compound & case & theory & remark & result \\
\hline
P21/c Hf0.5Zr0.5O2 co-doped with 6.25% Al and 3.12% Ce on the cation sublattice, charge-compensated by vacancies on 1.56% of O sites & 0 GPa, Zr15Hf14Al2CeO63 quasirandom supercell, single configuration & r2SCAN+rVV10 & not checked against measurements & pseudocubic lattice parameter, shortest axis 5.114 angstrom; intermediate pseudo-cubic cell parameter 5.178 angstrom; longest cell edge in the pseudocubic setting 5.270 angstrom \\
scandium-doped wurtzite GaN (50% of cation sites) & single-domain, fully relaxed Ga24Sc24N48 supercell, one special quasi-random structure & DFT (LDA) & not checked against measurements & piezoelectric tensor component e33 3.07 C m⁻²; piezoelectric tensor component e31 -0.67 C m⁻²; piezoelectric tensor component e15 -0.21 C m⁻²; piezoelectric stress constant e31,f of a clamped thin film -3.70 C m⁻² \\
zirconium-doped wurtzite AlN (6.25% of the cation sites) with 2.08% compensating cation vacancies & (0001)-oriented film at -1% biaxial strain, single Al44Zr3N48 special quasirandom structure, monodomain & DFT (r2SCAN) & not checked against measurements & piezoelectric tensor component e33 1.99 C m⁻²; piezoelectric tensor component e31 -0.67 C m⁻²; piezoelectric tensor component e15 -0.34 C m⁻²; piezoelectric stress constant e31,f of a clamped thin film -1.33 C m⁻² \\
V_O defect in amorphous Ga2O3 & number of atoms: 180, sample index: 6 & DD-PBE0 + transition-state theory with r2SCAN prefactors & a learned potential made the glass; not checked against measurements; corrected for the glass's own relaxation & diffusion activation energy of the defect (charge state +2, 100–400 °C) 1.83 eV; log10 of the diffusion prefactor in cm²/s (charge +2, 100 to 400 °C) -1.0 \\
amorphous InGaZnO4 (cooled at 270 K/ps) & O atom (bonded to 1 In, 1 Ga and 1 Zn; 3.73 Å from the defect) at an O vacancy holding two H (charge 0; as two H on metals; the missing O was bonded to 2 Ga and 1 Zn; nearest metals Zn at 1.8 Å, Ga at 2.0 Å, Ga at 2.2 Å, In at 3.6 Å and Zn at 3.7 Å) & HSE06 on r2SCAN geometries & such values missed their lab check; a learned potential made the glass; includes a lasting rearrangement of the glass & C_Q(¹⁷O) 5.29 MHz \\
Y-doped anatase TiO2 with 1 Y on the Ti sublattice and 1 H at interstitial sites per 16 f.u. & min-energy config. found, stress = 0, SG Pm & r2SCAN+rVV10 & not checked against measurements & mean bond distance around Ti 1.944 angstrom; length of the shortest bond to any titanium atom 1.825 angstrom; effective CN of Ti atoms 5.8; maximum displacement d_max of Ti from its ideal site 0.17 angstrom; mean bond distance around Y 2.179 angstrom; length of the shortest bond to any yttrium atom 2.118 angstrom \\
bare W(110) & adsorbed product of the step CoCp(CO)2 → Co(C5H5)(CO)* + CO*, coverage 0.88 per nm² & r2SCAN on r2SCAN+rVV10 geometries & the product may have lower forms & work function after adsorption 4.39 eV \\
elementary step Ti(CH3)Cl3* → Ti(CH3)Cl2* + Cl* on the Al-terminated (110) surface of γ-TiAl & - & optB88-vdW//rev-vdW-DF2 & the same calculation in rev-vdW-DF2 missed its lab check & reaction barrier measured from the adsorbed reactant 0.54 eV; ETS relative to the gas-phase reactant -1.84 eV \\
ligand-exchange equilibrium [Hf(OH)4(H2O)2] + C4H6O6 ⇌ [Hf(C4H3O6)(OH)(H2O)4] + H2O in water & ligand, in any protonation state: L-tartrate & ωB97M-V/SMD//B3LYP-D4 with 12 explicit outer waters & not checked against measurements, and ωB97M-V/SMD's mean absolute error on binding constants is 1.8 log units & log10(Keq) at T = 25 °C 10.5; standard reaction free energy ΔG° at 25 °C -60.1 kJ mol⁻¹ \\
Si(111) with one H on each top Si atom & etch step (*Si)GeHF2 → *SiH + GeF2(g) (GeF2 leaving), 1.15 nm² supercell & RPBE//r2SCAN+rVV10 & not checked against measurements & energy of reaction to the adsorbed products, desorption energy not included 0.20 eV \\
gas-phase dissociation ZrCp(OH)⁻ → Zr(OH) + Cp⁻ & - & ωB97M-V//ωB97X-D3(BJ) & not checked against measurements; a ground state's spin is unsure & reaction energy for dissociation at 0 K 2.89 eV \\
CHOH* on Ru(0001) & - & optB88-vdW//rev-vdW-DF2 & the same calculation in rev-vdW-DF2 missed its lab check; some starts fell apart, so it may be short-lived & energy of formation from CH4(g), H2O(g) and H2(g) 1.17 eV \\